DFT results

cubic Laves phase Rh2Ca | LAK | density of states within about 0.4 eV of the Fermi energy 0.895 states/eV per atom
Sn3Si4Ge7 (space group R3, rhombohedral), antimony-on-germanium substitution (SbGe) (site 2 of 3), 1 out of 14 | hybrid DFT (HSE06) (remark: doubtful: differences from other cells or methods may come from unequal k-meshes, smearings or other settings) | energy of substitution 1.07 eV